Simulation summary

Within DFT-PBEsol, rhombohedral actinium rhodium hydride (AcRhH6) in R-3m, rhombohedral ((0001) in-plane biaxial strain of -3%) (remark: without LO-TO splitting) is found to have a top optical phonon of 1962 cm⁻¹.
Within N12, trigonal Ga4B2As3Sb3 in P3m1, trigonal ((0001) in-plane biaxial strain of +1.5%) (remark: without LO-TO splitting) is found to have a top optical phonon of 630 cm⁻¹.